Computed values

Calculations on C diffusing along the Σ11 (113)[1-10] STGB of fcc Ir with RPBE (remark: the same calculation in r2SCAN missed its lab check) yield an energy penalty for substitutional occupancy by C relative to its most stable state there of 0.56 eV and an interstitial carbon energy relative to the most stable carbon state there of 0.00 eV.
Calculations on C diffusing along the Σ11 (113)[1-10] STGB of fcc Au with DFT-r2SCAN (remark: this method missed its lab check) yield an energy penalty for substitutional occupancy by C relative to its most stable state there of 0.26 eV and an interstitial carbon energy relative to the most stable carbon state there of 0.00 eV.